Zn2SnSe4 [I-4] by HSE → calculated smallest direct gap 1.754 eV
K2HSI [P2_1/m] by GGA-PBEsol (remark: without LO-TO splitting) → highest zone-center phonon frequency 2548 cm-1
K2NaOBr [P4/mmm] by GGA-PBEsol (remark: doubtful) → hole mass (harmonic mean over directions) 1.256 m_e
CsRbK2Se2 [P4mm] by r²SCAN+D3(BJ) → formation energy -1.3 eV/atom